hexagonal Ru (No. 194), interstitial N-N pair, 96-site supercell, 2.58 Å apart, sharing 3 host neighbours, each N beside 6 Ru
functional: r²SCAN
remark: not checked against measurements
binding energy Eb (positive values indicate an attractive interaction): -0.287 eV

single Cr atom on freestanding 1H-TaS2 monolayer with one S vacancy in the top S layer
functional: RPBE on rev-vdW-DF2 geometries
remark: the same calculation in r2SCAN+rVV10 missed its lab check
maximum binding energy over all sites, relative to the free atom (positive = bound): 2.49 eV
transition-state energy for penetration relative to the free atom: -0.25 eV
energy of the lowest-energy site referenced to the adatom on the pristine sheet: 0.39 eV
energy at the top of the pass-through path measured from the adatom state on the pristine monolayer: 2.63 eV

one Ni atom on defect-free freestanding single-layer 1T-SnS2
functional: RPBE on r2SCAN+rVV10 geometries
remark: the same calculation in r2SCAN+rVV10 missed its lab check
maximum binding energy over all sites, relative to the free atom (positive = bound): 3.80 eV
transition-state energy for penetration relative to the free atom: -1.63 eV

cubic Cu (No. 225), complex of an interstitial C atom and a substitutional P_Cu defect, 108-site supercell, 4.04 Å apart, sharing 1 host neighbour, C beside 6 Cu
functional: PBEsol on rescaled r2SCAN geometries
remark: not checked against measurements; may not be converged with the k-mesh
binding energy Eb (positive values indicate an attractive interaction): -0.007 eV

one iron atom on an unsupported 1H-MoS2 monolayer with two neighbouring columns of sulfur removed
functional: r2SCAN+rVV10
remark: this method missed its lab check
maximum binding energy over all sites, relative to the free atom (positive = bound): 4.25 eV
transition-state energy for penetration relative to the free atom: -2.42 eV
ΔE at the most stable site vs. bulk Fe: 0.64 eV
relative energy of the pass-through transition state (zero: Fe atom in its bulk): 2.46 eV
energy of the lowest-energy site referenced to the adatom on the pristine sheet: -2.17 eV
energy at the top of the pass-through path measured from the adatom state on the pristine monolayer: -0.35 eV

one silver atom on an unsupported 1T-phase PtS2 monolayer with one sulfur vacancy on the upper side
functional: HSE06+rVV10 on r2SCAN+rVV10 geometries
remark: the same calculation in r2SCAN+rVV10 missed its lab check
maximum binding energy over all sites, relative to the free atom (positive = bound): 2.71 eV
transition-state energy for penetration relative to the free atom: 0.55 eV
energy of the lowest-energy site referenced to the adatom on the pristine sheet: -1.51 eV
energy at the top of the pass-through path measured from the adatom state on the pristine monolayer: 1.75 eV

one Hf atom on free-standing monolayer 1H-MoS2 with two neighbouring empty S columns
functional: r2SCAN+rVV10
remark: this method missed its lab check; a lower state that displaces an atom of the sheet isn't counted
maximum binding energy over all sites, relative to the free atom (positive = bound): 7.02 eV
ΔE at the most stable site vs. bulk Hf: -0.34 eV
energy of the lowest-energy site referenced to the adatom on the pristine sheet: -4.23 eV

one Au atom on free-standing pristine monolayer h-BN, at 2% biaxial tension
functional: r2SCAN+rVV10
remark: this method missed its lab check
maximum binding energy over all sites, relative to the free atom (positive = bound): 0.58 eV
transition-state energy for penetration relative to the free atom: 7.42 eV
ΔE at the most stable site vs. bulk Au: 3.24 eV
relative energy of the pass-through transition state (zero: Au atom in its bulk): 11.24 eV

one Pd atom on free-standing graphene with a four-atom vacancy (one C plus its three nearest neighbours removed) whose 6 rim atoms each carry one H
functional: RPBE on r2SCAN+rVV10 geometries
remark: the same calculation in r2SCAN+rVV10 missed its lab check
maximum binding energy over all sites, relative to the free atom (positive = bound): 1.32 eV
transition-state energy for penetration relative to the free atom: -0.87 eV
energy of the lowest-energy site referenced to the adatom on the pristine sheet: -0.67 eV
energy at the top of the pass-through path measured from the adatom state on the pristine monolayer: -0.21 eV

cubic Ag (No. 225), pair of substitutional In and Zn atoms on the Ag sublattice, 108-site supercell
functional: PBEsol on rescaled r2SCAN geometries
remark: the same calculation in r2SCAN missed its lab check on indium's pairs in Cu and Ag
binding energy Eb in the most energetically favorable arrangement identified (positive values indicate attraction): -0.003 eV

Al adatom on free-standing DV-graphene with 4 rim C atoms exchanged for N
functional: r2SCAN+rVV10
remark: this method missed its lab check
maximum binding energy over all sites, relative to the free atom (positive = bound): 8.15 eV
ΔE at the most stable site vs. bulk Al: -4.41 eV
energy of the lowest-energy site referenced to the adatom on the pristine sheet: -7.07 eV

one Ag atom on free-standing graphene with a six-atom hole (one ring) whose 6 rim atoms each carry one H
functional: HSE06+rVV10 on r2SCAN+rVV10 geometries
remark: the same calculation in r2SCAN+rVV10 missed its lab check
maximum binding energy over all sites, relative to the free atom (positive = bound): 0.29 eV
transition-state energy for penetration relative to the free atom: 1.27 eV
energy of the lowest-energy site referenced to the adatom on the pristine sheet: -0.12 eV
energy at the top of the pass-through path measured from the adatom state on the pristine monolayer: 1.44 eV

Pt adatom on suspended graphene containing a divacancy (DV)
functional: RPBE on r2SCAN+rVV10 geometries
remark: the same calculation in r2SCAN+rVV10 missed its lab check
maximum binding energy over all sites, relative to the free atom (positive = bound): 5.86 eV
transition-state energy for penetration relative to the free atom: -5.63 eV
energy of the lowest-energy site referenced to the adatom on the pristine sheet: -4.77 eV
energy at the top of the pass-through path measured from the adatom state on the pristine monolayer: -4.54 eV

one Fe atom on defect-free freestanding single-layer 1T-HfSe2
functional: HSE06+rVV10 on r2SCAN+rVV10 geometries
remark: the same calculation in r2SCAN+rVV10 missed its lab check
maximum binding energy over all sites, relative to the free atom (positive = bound): 2.55 eV
transition-state energy for penetration relative to the free atom: -0.14 eV

single Hf atom on freestanding InSe monolayer with one Se vacancy in the top Se layer
functional: RPBE on r2SCAN+rVV10 geometries
remark: the same calculation in r2SCAN+rVV10 missed its lab check; the atom pulls one of the sheet's from its place; a lower state that displaces an atom of the sheet isn't counted
maximum binding energy over all sites, relative to the free atom (positive = bound): 4.72 eV
energy of the lowest-energy site referenced to the adatom on the pristine sheet: -0.48 eV

one Pd atom on defect-free freestanding single-layer 1T-SnS2
functional: r2SCAN+rVV10
remark: this method missed its lab check
maximum binding energy over all sites, relative to the free atom (positive = bound): 3.59 eV
transition-state energy for penetration relative to the free atom: -1.44 eV
ΔE at the most stable site vs. bulk Pd: 0.85 eV
relative energy of the pass-through transition state (zero: Pd atom in its bulk): 3.00 eV

Al (Fm-3m), Cu-S pair (Cu on Al's site and S off-centre on a vacant Al site), 108-site supercell, 4.10 Å apart, on lattice sites 4.88 Å apart, sharing 2 host neighbours, S beside 3 Al
functional: r²SCAN
remark: this method missed its lab check on indium's pairs in Cu and Ag; may include binding to the vacancy beside S; may not be converged with the k-mesh
binding energy Eb (positive values indicate an attractive interaction): 0.017 eV

one Mo atom on defect-free freestanding single-layer 1T-PtS2
functional: r2SCAN+rVV10
remark: this method missed its lab check
maximum binding energy over all sites, relative to the free atom (positive = bound): 4.12 eV
transition-state energy for penetration relative to the free atom: -1.92 eV
ΔE at the most stable site vs. bulk Mo: 1.88 eV
relative energy of the pass-through transition state (zero: Mo atom in its bulk): 4.07 eV

one Ag atom on free-standing pristine monolayer 1H-MoS2, at 6% biaxial tension
functional: HSE06+rVV10 on r2SCAN+rVV10 geometries
remark: the same calculation in r2SCAN+rVV10 missed its lab check
maximum binding energy over all sites, relative to the free atom (positive = bound): 1.58 eV
transition-state energy for penetration relative to the free atom: 0.74 eV

one Ir atom on free-standing monolayer 1H-MoSe2 with one Mo vacancy
functional: HSE06+rVV10 on r2SCAN+rVV10 geometries
remark: the same calculation in r2SCAN+rVV10 missed its lab check
maximum binding energy over all sites, relative to the free atom (positive = bound): 10.73 eV
transition-state energy for penetration relative to the free atom: -5.57 eV
energy of the lowest-energy site referenced to the adatom on the pristine sheet: -7.92 eV
energy at the top of the pass-through path measured from the adatom state on the pristine monolayer: -2.77 eV

one Bi atom on free-standing monolayer 1H-WSe2 with two Se vacancies, one in each face and as close as they can be
functional: HSE06+rVV10 on r2SCAN+rVV10 geometries
remark: the same calculation in r2SCAN+rVV10 missed its lab check
maximum binding energy over all sites, relative to the free atom (positive = bound): 2.79 eV
transition-state energy for penetration relative to the free atom: 0.07 eV
energy of the lowest-energy site referenced to the adatom on the pristine sheet: -2.44 eV
energy at the top of the pass-through path measured from the adatom state on the pristine monolayer: 0.41 eV

one calcium atom on an unsupported 1H-WS2 monolayer with two neighbouring columns of sulfur removed
functional: rev-vdW-DF2 on r2SCAN+rVV10 geometries
remark: the same calculation in r2SCAN+rVV10 missed its lab check
maximum binding energy over all sites, relative to the free atom (positive = bound): 3.52 eV
transition-state energy for penetration relative to the free atom: 0.87 eV
energy of the lowest-energy site referenced to the adatom on the pristine sheet: -2.66 eV
energy at the top of the pass-through path measured from the adatom state on the pristine monolayer: 1.73 eV

one Ag atom on free-standing pristine monolayer 1H-TaS2
functional: RPBE on rev-vdW-DF2 geometries
remark: the same calculation in r2SCAN+rVV10 missed its lab check
maximum binding energy over all sites, relative to the free atom (positive = bound): 1.35 eV
transition-state energy for penetration relative to the free atom: 2.91 eV

single Pt atom on Se-deficient freestanding monolayer 1H-WSe2, two neighbouring Se atoms removed from the top surface
functional: rev-vdW-DF2 on r2SCAN+rVV10 geometries
remark: the same calculation in r2SCAN+rVV10 missed its lab check
maximum binding energy over all sites, relative to the free atom (positive = bound): 6.00 eV
energy of the lowest-energy site referenced to the adatom on the pristine sheet: -3.34 eV

one Ga atom on free-standing monolayer 1T-PtS2 with two S vacancies, one in each face and as close as they can be
functional: HSE06+rVV10 on r2SCAN+rVV10 geometries
remark: the same calculation in r2SCAN+rVV10 missed its lab check; the empty opening is metastable
maximum binding energy over all sites, relative to the free atom (positive = bound): 3.80 eV
transition-state energy for penetration relative to the free atom: -2.53 eV
energy of the lowest-energy site referenced to the adatom on the pristine sheet: -2.07 eV
energy at the top of the pass-through path measured from the adatom state on the pristine monolayer: -0.80 eV

one Li atom on free-standing graphene with a divacancy whose 4 rim atoms are replaced by O
functional: r2SCAN+rVV10
remark: this method missed its lab check
maximum binding energy over all sites, relative to the free atom (positive = bound): 2.82 eV
ΔE at the most stable site vs. bulk Li: -1.20 eV
energy of the lowest-energy site referenced to the adatom on the pristine sheet: -1.44 eV

Ti adatom on free-standing DV-graphene with 4 rim C atoms exchanged for O
functional: HSE06+rVV10 on r2SCAN+rVV10 geometries
remark: the same calculation in r2SCAN+rVV10 missed its lab check; a lower state that displaces an atom of the sheet isn't counted
maximum binding energy over all sites, relative to the free atom (positive = bound): 3.65 eV
energy of the lowest-energy site referenced to the adatom on the pristine sheet: -2.31 eV

one Ga atom on free-standing monolayer 1H-WSe2 with a vacancy of one W and all its six Se neighbours
functional: RPBE on r2SCAN+rVV10 geometries
remark: the same calculation in r2SCAN+rVV10 missed its lab check; the empty opening is metastable
maximum binding energy over all sites, relative to the free atom (positive = bound): 4.85 eV
energy of the lowest-energy site referenced to the adatom on the pristine sheet: -4.66 eV

one Ga atom on free-standing monolayer h-BN with a four-atom hole (one N and its three neighbours) whose 6 rim atoms are replaced by O
functional: RPBE on r2SCAN+rVV10 geometries
remark: the same calculation in r2SCAN+rVV10 missed its lab check
maximum binding energy over all sites, relative to the free atom (positive = bound): 0.01 eV
transition-state energy for penetration relative to the free atom: 0.88 eV
energy of the lowest-energy site referenced to the adatom on the pristine sheet: -0.08 eV
energy at the top of the pass-through path measured from the adatom state on the pristine monolayer: 0.80 eV

one Ca atom on defect-free freestanding single-layer 1T-PtSe2
functional: rev-vdW-DF2 on r2SCAN+rVV10 geometries
remark: the same calculation in r2SCAN+rVV10 missed its lab check
maximum binding energy over all sites, relative to the free atom (positive = bound): 2.43 eV

one Sn atom on defect-free freestanding single-layer 1T-SnS2
functional: RPBE on r2SCAN+rVV10 geometries
remark: the same calculation in r2SCAN+rVV10 missed its lab check; may not be converged
maximum binding energy over all sites, relative to the free atom (positive = bound): 1.94 eV

one S atom on suspended graphene with a hexagonal hexavacancy whose 6 edge carbons are substituted with O
functional: HSE06-D3(BJ) on r2SCAN+rVV10 geometries
remark: barely checked against measurements
atomic binding energy at the strongest binding site (free-atom reference, exothermic positive): 1.84 eV